| formula | space group | case | functional | remark | result |
|---|---|---|---|---|---|
| HfO2 (hafnium oxide) | No. 29 | Al dopant on a Hf site, total magnetic moment 2 μB for q = +1 and 1 μB for q = 0 | hybrid DFT (HSE06) | the same atoms are lower as another defect; such energies were too low in their lab check | vertical emission energy if radiative (electron capture at charge +1) 4.28 eV; vertical photoionization energy (hole release from charge +1) 1.81 eV |
| cubic yttrium oxide | - | pair made of H in an interstitial position and H in an interstitial position, charge -1, spin 1/2, about C3 symmetry, nucleus: O with 4 Y at 2.25 to 2.31 Å and 1 H at 2.53 Å, 2.53 Å from the atom with the most spin, mean of 3 alike | r2SCAN on HSE06 geometries | this charge is never the stable one; in a test radical the isotropic part was over 25% off the all-electron value | isotropic ¹⁷O hyperfine coupling a -14.1 MHz; axial ¹⁷O hyperfine coupling b (A∥ = a + 2b) -8.14 MHz |